When Al4N3P (space group Pm) is calculated with DFT-HSE06, the formation energy is -1.06 eV/atom. We ran DFT-r2SCAN on Hg2Ge2P3Sb (space group C2) and found that its formation energy is 0.05 eV/atom. When SrCa2Al (space group P4/mmm) is calculated with OFR2, the formation energy is -0.08 eV/atom. We ran SevenNet-l3i5 (machine-learned potential) on Ti2TaNbN4 (space group P3m1) and found that its formation energy is -1.13 eV/atom. When BaCaZn2Ge2 (space group P-3m1) is calculated with vdW-DF3-opt2 (remark: doubtful: it includes the strain energy of another functional's geometry), the formation energy is -0.58 eV/atom. When Ga8PAs5Sb2 (space group R3m) is calculated with PET-OMAD-S+D3(BJ) (machine-learned potential), the formation energy is -0.20 eV/atom. When RaAu2Br6 (space group Immm) is calculated with DFT-PBEsol, the formation energy is -0.92 eV/atom. When In3PtSn8 (space group Pm-3m) is calculated with r2SCAN+SOC, the formation energy is 0.04 eV/atom. When YV2Sn2 (space group I4/mmm) is calculated with RPA@r2SCAN, the formation energy is -0.30 eV/atom. When Zr3ZnAl2 (space group P4/mmm) is calculated with AM05, the formation energy is -0.39 eV/atom. We ran AM05 on TiCoGe2Si2 (space group R3m) and found that its formation energy is -0.37 eV/atom. When YRuRhAs2 (space group I-4m2) is calculated with DFT-PBEsol, the formation energy is -0.79 eV/atom. When Sr2Mn2SnGe (space group Imma) is calculated with DFT-r2SCAN (remark: not the ground state; doubtful), the formation energy is -0.48 eV/atom. We ran r2SCAN+SOC on TaMoCuPt (space group Pmmm) and found that its formation energy is -0.20 eV/atom. When SrY2O4 (space group Cmcm) is calculated with DFT-PBEsol, the formation energy is -3.39 eV/atom. When W3Ir5 (space group Amm2) is calculated with DFT-r2SCAN, the formation energy is -0.32 eV/atom. When CaPdZn (space group Imma) is calculated with DFT-r2SCAN, the formation energy is -0.60 eV/atom. When La2Zn3Ge (space group Pmm2) is calculated with DFT-r2SCAN, the formation energy is -0.57 eV/atom. We ran DFT-r2SCAN on AgErTe2 (space group R-3m) (remark: doubtful: the cell isn't fully relaxed) and found that its formation energy is -1.15 eV/atom. When SiSSe (space group P2_1/c) is calculated with PET-OMAD-S+D3(BJ) (machine-learned potential), the formation energy is -0.57 eV/atom. We ran DFT-PBEsol on Cd7S4TeSe2 (space group Cm) and found that its formation energy is -0.57 eV/atom. When MgNi2O3 (space group C2/m) is calculated with RPA@r2SCAN (remark: doubtful: it includes the strain energy of another functional's geometry), the formation energy is -1.76 eV/atom. When Cu2HgSiSe2S2 (space group Fmm2) is calculated with DFT-HSE06, the formation energy is -0.47 eV/atom. We ran SCAN+rVV10 on Ge3C (space group R3m) and found that its formation energy is 0.57 eV/atom. When In3PSb2 (space group Imm2) is calculated with r2SCAN+D3(BJ) (remark: doubtful: it includes the strain energy of another functional's geometry), the formation energy is -0.23 eV/atom. We ran BLYP on PoAlGaTe4 (space group I-4) (remark: doubtful: it includes the strain energy of another functional's geometry) and found that its formation energy is -0.33 eV/atom. We ran DFT (LDA) on spinel MgGa2O4 (remark: doubtful: it includes the strain energy of another functional's geometry) and found that its formation energy is -2.62 eV/atom. We ran DFT (LDA) on MgCd4ZnTe6 (space group P3m1) (remark: doubtful: it includes the strain energy of another functional's geometry) and found that its formation energy is -0.41 eV/atom. When Pt2CuAl (space group I4/mmm) is calculated with RPA@r2SCAN, the formation energy is -0.74 eV/atom. When SbP5 (space group Cm) is calculated with PET-MAD-S 1.6+D3(BJ) (machine-learned potential), the formation energy is 0.08 eV/atom. When Cd2Zn5O7 (space group R3m) is calculated with r2SCAN-L (remark: doubtful: it includes the strain energy of another functional's geometry), the formation energy is -1.42 eV/atom. We ran r2SCAN+rVV10 on La2RuCuC (space group P4/mmm) and found that its formation energy is -0.21 eV/atom.